Crystal; Space group; Case; Theory; Remark; Result
amorphous InGaZnO4 of low density (5.53 g/cm³); -; "O atom (bonded to 1 Ga and 2 Zn; 3.61 Å from the defect) at an O vacancy (charge +2; the missing O was bonded to 2 In and 1 Ga; nearest metals In at 2.1 Å, In at 2.5 Å, Ga at 2.6 Å, Ga at 3.2 Å and Zn at 3.6 Å)"; HSE06 on r2SCAN geometries; "such values missed their lab check; a learned potential made the glass; includes a lasting rearrangement of the glass"; ¹⁷O QCC (C_Q) 5.78 MHz
alpha-quartz SiO2; P3221; P on Si's site next to interstitial O, charge 0, spin 1/2, about C2 symmetry, nucleus: Si with 4 O at 1.60 to 1.64 Å, 4.04 Å from the atom with the most spin, mean of 2 alike; r2SCAN on HSE06 geometries; -; ∫(ρ↑ − ρ↓) dV over the atom's Voronoi cell 0.000 electrons